{"formula": "indium zinc oxide (amorphous, 1 In per 5 Zn)", "case": "Zn atom (bonded to 4 O at 1.92 to 2.07 Å), defect-free, quenched sample 3", "xc": "HSE06 on r2SCAN geometries", "remark": "such values missed their lab check; a learned potential made the glass", "nuclear quadrupole coupling constant C_Q of ⁶⁷Zn [MHz]": 22.5}
{"formula": "gallium zinc oxide (amorphous, 1 Ga per 2 Zn)", "case": "Zn atom (bonded to 4 O; 2.75 Å from the defect) at interstitial H (charge -1; as H on metal; nearest metals Zn at 1.7 Å, Ga at 1.7 Å, Ga at 2.7 Å, Zn at 2.8 Å and Zn at 3.1 Å)", "xc": "r²SCAN", "remark": "such values missed their lab check; a learned potential made the glass; usually not the lowest form at this charge", "nuclear quadrupole coupling constant C_Q of ⁶⁷Zn [MHz]": -19.9, "electric field gradient asymmetry parameter": 0.72}